Calculated properties

löllingite-type As2Ru, under 6 GPa by PBEsol => maximum distance from As to its first-shell neighbors 2.467 Å, relative volume variation -3.255 %